rhombohedral Co2Ge3Te3 (R-3) was studied in r²SCAN+rVV10, where its E_f equals -0.15 eV atom⁻¹.
As measured, W3Gd2O12 (C2/c) has a formation enthalpy of -4607 kJ/mol (298 K). cubic W3Gd2O12 (P213) was studied in DFT-HSE06, where its E_f equals -2.67 eV atom⁻¹.